First-principles data

Q: What does r2SCAN ΔSCF on r2SCAN+rVV10 geometries give for an In atom (in C2H8HfInO3; bonded to 2 C and 2 O) of the adsorbed product of the step Hf-O-H* + InMe3 → Hf-O-InMe2* + CH4 (earlier: HfCl4 binds at O-H and loses Cl as HCl, then H2O replaces the grafted group's Cl with OH, releasing HCl (three times)) on α-cristobalite SiO2(101) with 4.9 Q³ silanols/nm² (coverage = 0.61/nm2) (remark: its lab check passed, but had no case like this; its calibration, in a metal, may not carry over; the product may have lower forms)?
A: The BE(In 3d5/2) relative to E_vac of the surface prior to adsorption (single-line experimental calibration) is 450.55 eV.